DD-r²SCAN run on alpha-quartz SiO2 in P3_221, no. 154, B–K defect pair (B_Si–K_i), most stable geometry for each charge state (remark: depends on the cell's size; not checked against measurements) finished: P_min (q = 0), lowest principal value of the elastic dipole tensor Pij (P > 0 for expansion) = -1.3 eV, intermediate principal elastic dipole component, charge 0 (sign convention: positive = expansive) = 5.6 eV, elastic dipole tensor, max. principal value (q = 0, > 0 for expansion) = 12.1 eV
r²SCAN molecular dynamics run on uncovered MgO(100) substrate, one impact of a neutral 50 eV Ar atom, incident along the normal, aimed at a point 0.1 Å from the middle of the widest gap between the top atoms, on a line that passes 1.40 Å from O at the top and 1.45 Å from Mg at the top, slab at 0 K, depths below the host's highest atom, negative above it (remark: the total energy wasn't well conserved; one trajectory, not a mean) finished: projectile's kinetic energy 22.9 fs into the simulation = 22.79 eV, projectile's kinetic energy 30 fs into the simulation = 12.30 eV, projectile's kinetic energy 109.2 fs into the simulation = 0.50 eV, projectile's kinetic energy 213.6 fs into the simulation = 2.43 eV, projectile's kinetic energy 360.5 fs into the simulation = 0.05 eV, projectile's kinetic energy 486.5 fs into the simulation = 0.14 eV
r²SCAN run on Zr-Al compound Zr4Al3 in P6/mmm, no. 191, N–vacancy defect pair (N_i–V_Al) (remark: not checked against measurements) finished: E_f − E_f,min for N sites, Zr-rich limit bounded by zero native defect formation energy = 0.46 eV, E_f − E_f,min for N sites, Al-rich limit bounded by zero native defect formation energy = 2.24 eV, formation energy above that of the most favorable N site, for chemical potentials at the middle of their allowed range = 1.35 eV
PBEsol on rescaled r²SCAN geometries run on molybdenum phosphide MoP in P-6m2, no. 187, substrate-free layer, 1.13 nm thick, parallel to the (11-20) plane, 7 layers of atoms, upper face decorated with ordered hydrogen adatoms (5.6 nm⁻²), J ∥ [1-100], T = 300 K (remark: not checked against measurements; functionals differ widely on its moments) finished: Sharvin conductance per unit width = 3.75 G₀/nm, conductance per unit cross-section in the ballistic limit = 0.258 ×10¹⁵ S/m², (G_bal/A)/(G_bal/A)_bulk = 0.416, electrical conductivity normalized to the bulk value for the same constant relaxation time = 0.106, ratio of majority-spin to total ballistic conductance = 57 %
optB88-vdW//rev-vdW-DF2 run on the reaction AlH(CH3)Cl* → AlH(CH3)* + Cl* on Al/Ru-terminated RuAl(110) (remark: the same calculation in rev-vdW-DF2 missed its lab check) finished: energy barrier for the surface reaction from the adsorbed initial state = 0.11 eV, ETS − E(gas-phase reactant) = -2.71 eV
DD-r²SCAN run on α-Al2O3 in R-3c, Ge on Al's site, net spin 0 μB at charge -1 and 1 μB at charge -2 (remark: one charge is never the lowest (negative U)) finished: mass-weighted structural difference ΔQ = (Σ mi ΔR_i²)^½ between charge states -1 and -2 = 4.49 amu^½ Å, maximum atomic displacement between charge states -1 and -2 = 0.48 Å
r²SCAN on r²SCAN+rVV10 geometries run on bare, unpassivated (10-10) AlN, surface N atom (bonded to 3 Al, and to Ta of the adsorbate; 0.1 Å above the adsorbate-free surface's top heavy atom; one of 2 alike) beside intact adsorbed TaCl5, surface coverage 1.08 nm⁻² (remark: partly dissociated, with a bond stretched by over 18%; at best metastable, as a reacted form is lower) finished: Bader effective charge of nitrogen in the ground state = -2.04 e, atoms-in-molecules (AIM) charge on N with the core vacancy present and its charge counted = -1.61 e
r²SCAN ΔSCF run on rutile TiO2, Al–vacancy defect pair (AlTi–VO), charge +1, atom: Al with 5 O at 1.77 to 1.88 Å, part of the defect (remark: such values missed their lab check, which had only other elements) finished: ΔEB(Al 2p) relative to Al_Ti (q = -1) = -0.13 eV, initial-state Al 2p binding-energy shift with respect to the Al_Ti defect with charge -1 = -0.14 eV, final-state relaxation contribution to the Al 2p BE shift (reference: Al on the Ti sublattice at charge -1) = 0.01 eV
DD-PBE0 on r²SCAN geometries run on Ir atom inserted into amorphous GeS2, charge state +3, EF at midgap, averaged over the lowest-energy site of each cell (remark: not checked against measurements; a learned potential made the glass; the guest binds to a flaw of the glass in some cells) finished: solution energy with a gas-phase Ir atom as reference = -3.48 eV
r²SCAN molecular dynamics run on hydroxylated monoclinic HfO2(-111), with 2.3 terminal OH and 2.3 bridging OH per nm², after 4.6 exchanges per nm² of OH for F, one impact of a neutral 25 eV Ar atom, incident along the normal, on a line that passes 1.81 Å from O 0.2 Å below the top and 0.91 Å from O 1.0 Å below the top, slab at 0 K, depths below the host's highest atom, negative above it (remark: one trajectory, not a mean) finished: kinetic energy of the target slab 1.2 fs into the simulation = 0.00 eV, kinetic energy of the target slab 7.1 fs into the simulation = 0.00 eV, kinetic energy of the target slab 13 fs into the simulation = 0.00 eV, kinetic energy of the target slab 18.9 fs into the simulation = 0.02 eV, kinetic energy of the target slab 24.9 fs into the simulation = 0.22 eV, kinetic energy of the target slab 32.8 fs into the simulation = 3.53 eV
r²SCAN run on C-type Sc2O3, Mg–vacancy defect pair (MgSc–VO), +1 charge state, on the scandium site with 6 oxygen neighbors between 2.08 and 2.16 Å finished: QTAIM charge of a single Sc atom 3.2 Å away from the defect centre = 2.01 e, QTAIM charge of a single O atom 3.2 Å away from the defect centre = -1.40 e, QTAIM charge of a single O atom 3.3 Å away from the defect centre = -1.41 e, QTAIM charge of a single Sc atom 3.5 Å away from the defect centre = 2.08 e, Sc Bader charge averaged over 2 atoms located 3.6 Å from the center of the defect = 2.08 e, QTAIM charge of a single O atom 4.4 Å away from the defect centre = -1.39 e
RPBE//r²SCAN+rVV10 run on Cl-covered Ge(001)-2×1, neutral Al atom on Ge's site, 1.28 nm² cell (remark: r2SCAN+rVV10 missed its lab check) finished: energy change on moving the atom from the ninth layer to the top layer = -0.78 eV, segregation energy from the ninth to the second atomic layer, negative if favourable = 0.11 eV, energy of the atom in the third layer between the dimer rows relative to the ninth layer = -0.16 eV, ΔE_seg (L9 → L3, sub-dimer-row site), <0 favourable = 0.20 eV, segregation energy from the ninth to the fourth atomic layer (between the dimer rows), negative if favourable = -0.08 eV, segregation energy from the ninth to the fourth atomic layer (under a dimer row), negative if favourable = 0.10 eV
r²SCAN ΔSCF on HSE06 geometries run on pseudomorphic Si0.5Ge0.5 layer on the Si(001) substrate, Ge atom (bonded to 2 Si at 2.42 Å and 1 Ge at 2.52 Å; 2.1 Å from the defect's centre; 0.8 Å into the Si0.5Ge0.5 from the interface) at a Ge vacancy (charge -1; spin moment 1 μB; 2.1 Å into the Si0.5Ge0.5 from the interface) in a stack (remark: atoms' shifts narrowly missed their lab check; one small model of the interface; the mean of any spin-split line) finished: Ge 2p core-level shift (CLS) referenced to the same atom in the defect-free cell = -0.84 eV
GGA-PBEsol run on rock salt AlN with Zn on 16.7% of the cation sites and Ge on 16.7% of the cation sites, stress-free, one quasi-random Al32Zn8Ge8N48 cell (remark: not checked against measurements) finished: unit-cell dimension a = 4.114 Å
HSE run on beta-Ga2O3 in C2/m, no. 12, K on the Ga site (KGa), charge -1, spin 1/2, on the Ga site with 6 O at a mean 2.00 Å, about C1 symmetry, nucleus: O with 2 Ga at 1.91 to 2.08 Å and 1 K at 2.35 Å, with the most spin (remark: this charge is never the stable one) finished: principal component of A(¹⁷O) with the smallest absolute value = 62.2 MHz, intermediate-magnitude principal value of the ¹⁷O hyperfine tensor = 64.6 MHz, largest-magnitude principal value of the ¹⁷O hyperfine tensor = -314 MHz, A_iso^core(¹⁷O) = 108 MHz
r²SCAN run on amorphous In-Ga-Zn oxide (In:Ga:Zn = 3:2:1), O atom (bonded to 1 In and 2 Ga; 1.93 Å from the defect) at interstitial H (charge +1; as a hydroxyl; nearest metals Ga at 2.4 Å, In at 2.6 Å, Ga at 2.7 Å, Ga at 2.7 Å and In at 3.2 Å) (remark: such values missed their lab check; a learned potential made the glass) finished: electric quadrupole coupling constant C_Q of the O-17 nucleus = 5.54 MHz, ηQ = 0.21
r²SCAN+rVV10//rev-vdW-DF2 run on reaction CH* → C* + H* on Si-terminated tetragonal WSi2(112) precovered with 12.1 O per nm², slab area 1.24 × 10⁻¹⁴ cm² per cell (remark: the same calculation in rev-vdW-DF2 missed its lab check on clean surfaces' barriers; the surface itself rearranges; the layer rearranges into a higher form than its reference, and a lower one may exist; may include a further rebuilding of the surface) finished: energy barrier for the surface reaction from the adsorbed initial state = 0.86 eV, activation energy of the reverse reaction from the separately adsorbed products = 0.39 eV, transition-state destabilization relative to the clean surface, both energies referenced to the gas (positive = less stable) = -0.33 eV
r²SCAN run on initially adsorbate-free Cu(100) slab with Cl added at an areal density of 1.0 nm⁻², recoil ejection of Cu from the surface, 0 K, 1.01 nm² cell, Cu kicked outward along the normal, 8 Cu-Cu and 1 Cu-Cl bonds to the surface, 1.67 Å below the topmost atom (remark: this method missed its lab check on differences between elements' cohesive energies) finished: rigid dissociation energy for loss of neutral Cu (no atoms relaxed) = 4.38 eV
GGA-PBEsol run on polar Pca2₁ HfO2 containing Nd on 6.25% of cation sites together with compensating O-site vacancies on 1.56% of O sites, biaxially strained (-2%) (111) film, single Hf30Nd2O63 SQS, coherent polarization reversal, O-crossing path through Pbcm (cation planes traversed) (remark: the same calculation in r2SCAN+rVV10 missed its lab check; real films switch at far lower fields) finished: Ec,int from the path's maximum slope, forward direction = 15.4 MV/cm, backward-switching intrinsic Ec, from the steepest gradient of the energy–polarization path = 16.7 MV/cm
r²SCAN-D4//ωB97X-D3(BJ) run on gas-phase ion-pair formation e⁻ + NbCl4(NEtMe) → NbCl4⁻ + NEtMe⁺ (rearranged) + e⁻ (remark: not checked against measurements) finished: 0 K thermochemical threshold energy = 5.41 eV
PBEsol on rescaled r²SCAN geometries run on TaSi2 in P6222, interstitial Cl, under 1 bar each of HCl and H2, if no compound forms (remark: not checked against measurements) finished: log₁₀ ceq (dissolved Cl atoms per host atom, T = 100 °C) = -102.4, log₁₀ ceq (dissolved Cl atoms per host atom, T = 400 °C) = -59.0, log₁₀ ceq (dissolved Cl atoms per host atom, T = 800 °C) = -38.8
r²SCAN+rVV10 run on an adatom of Sn on free-standing monolayer 1T-HfS2 finished: thermodynamically stable charge state with the Fermi level at mid-gap = 2 e
PBE0-D3(BJ)//ωB97X-D3(BJ) run on product complex of the gas-phase protolysis RuCp2 + PH3 → Ru(PH2)Cp + CpH, singlet state (remark: not checked against measurements) finished: ΔH_298 with respect to the isolated reactants = 67.5 kJ/mol
r²SCAN+rVV10 run on Ru substituting for Al at the coincidence interface of Al-terminated θ-CuAl2(001) with two sheets of graphene, one solute atom per 1.08 nm², matched at 3:20 surface cells, rotated by 15°, graphene strained by 3.5% and -0.4% (remark: the same calculation in r2SCAN missed its lab check; an idealized interface, with no sites tried inside the graphene) finished: Rice-Wang change in work of separation per solute atom, solute on the CuAl2 fracture surface (negative if embrittling) = -0.06 eV, change in interfacial work of separation ΔW_sep per area, solute on the CuAl2 side after fracture = -0.01 J/m²
LDA on r²SCAN+rVV10 geometries run on short-circuited Ru(0001)/ZrO2(111)/Ru(0001) capacitor with a polar Pca2_1 film, 6 cation planes thick, hcp Ru strained to fit the film, abrupt single-domain model, polarization counted from cubic fluorite, with 1/2 H added for each outermost cation at its top interface, polarized away from the top interface (remark: not checked against measurements; includes any change in the interface's reconstruction) finished: uncorrected ΔEH vs. stoichiometric interface and H2 (0 K) = -0.47 eV per H added
HSE06-D3(BJ)//r²SCAN+rVV10 with a CCSD(T) cluster correction run on otherwise hydrogen-terminated Si(001)-2×1 surface, reaction GeCl3* + H* → GeCl2* + HCl(g) (elimination from an adsorbed fragment; the group's Cl leaves with the other site's H) at the two atoms of one dimer (Si-GeCl3 and Si-H), simulation box cross-sectional area: 2.36 nm2 (remark: not checked against measurements; the path ends above the lowest product, and the step's own rise may be far lower; the path's product lies well above the lowest; the saddle may be that of another motion) finished: effective barrier with desorption included (largest climb from any state to a later one along the reaction path) = 3.25 eV
HSE06 on r²SCAN geometries run on a-InGaZnO (In:Ga:Zn = 2:1:2), O atom (bonded to 3 In and 1 Zn; 3.51 Å from the defect) at an O vacancy holding two H (charge +2; as one H on metal and a hydroxyl; the missing O was bonded to 3 In and 1 Zn; nearest metals Zn at 1.9 Å, In at 2.1 Å, In at 2.2 Å, Ga at 3.7 Å and In at 3.8 Å) (remark: such values missed their lab check; a learned potential made the glass) finished: electric quadrupole coupling constant C_Q of the O-17 nucleus = -2.74 MHz
ωB97M-V/SMD//B3LYP-D4 run on the aqueous cleavage of the Si-O bond of SiF3-OSi(NH2)3 (a cluster model of silicon oxynitride) by water (helped by H3PO4), 3 further explicit waters, etchant at 1 mol/L, associative path (remark: this method missed its lab check; another of the molecules may react from a side branch more easily) finished: ΔG‡(25 °C, largest rise from reactants or any earlier minimum, incl. off-path) = 41.0 kJ/mol, log10 of the pseudo-first-order Eyring rate constant per bond in s⁻¹ at 25 °C and 1 mol/L etchant = 5.6
r²SCAN+rVV10 run on GaN(10-10) with all Ga on-top sites singly occupied by NH2 and all N on-top sites by H, band of the wag of NH2 bonded to Ga (mixed with the Ga-N stretch of NH2 bonded to Ga; the lower in wavenumber of 2 such; one mode per cell) at the reacting site after the step N-H* + HfCl4 → N-HfCl3* + HCl, computational cell 1.0 nm² in area (remark: the product may have lower forms; less sure, as it couples to atoms that were held) finished: relative weight of the specified vibration in the band = 56 %
r²SCAN run on HfZrO4 in Pc, F on O's site next to Y on Zr's site, polar orthorhombic phase, Hf and Zr in alternate (001) planes, charge -2, on the O site with 2 Zr at 2.04 to 2.16 Å and 1 Hf at 2.13 Å (remark: such values missed their lab check) finished: initial-state O 1s core-level binding-energy shift relative to the perfect crystal (single atom 3.4 Å from the defect center, lower value of the 2 inequivalent sites at that distance) = -0.37 eV, O 1s BE shift vs. defect-free bulk in the initial-state approximation (single atom 3.4 Å from the defect centre, higher-valued of 2 environments at this distance) = -0.29 eV, initial-state O 1s core-level binding energy shift relative to the pristine crystal for an atom 3.5 Å from the defect center = -0.17 eV
RPBE ΔSCF on r²SCAN+rVV10 geometries run on pristine CoSi2(111) terminated by a complete Si–Co–Si triple layer, surface Co atom (bonded to 7 Si, and to Al of the adsorbate; 0.6 Å below the adsorbate-free surface's top heavy atom) beside intact adsorbed AlMeCl2, surface coverage 0.91 nm⁻² (remark: its lab check passed, but had no case like this; at best metastable, as a reacted form is lower) finished: cobalt 2p3/2 core-electron binding energy shift (ΔCEBE) from the same level in the substrate = 0.13 eV
GGA-PBEsol run on Pca2_1 Hf0.5Zr0.5O2:(La,Gd) with 3.12% La and 3.12% Gd on the cation sublattice and 1.56% charge-compensating V_O on the O sublattice, zero stress, one Hf15Zr15LaGdO63 SQS supercell, coherent switching path through the t-phase (remark: the same calculation in r2SCAN+rVV10 missed its lab check; real films switch at far lower fields) finished: Ec,int from the path's maximum slope, forward direction = 10.2 MV/cm, backward-switching intrinsic Ec, from the steepest gradient of the energy–polarization path = 7.6 MV/cm